- LiErS₂ (R-3m, no. 166): DD-RSH-CAM (remark: 4f levels left out) calculated band gap Eg 3.35 eV
- SiTeS (100) (P2₁/c, no. 14): DFT-r2SCAN surface energy 0.03 J m⁻²
- SbAsTeSe₂ (R3m, no. 160): r2SCAN+rVV10 B0 36 GPa
- CaMoO3 (Pnma): r2SCAN+U+rVV10 G 84 GPa, modulus of elasticity 218 GPa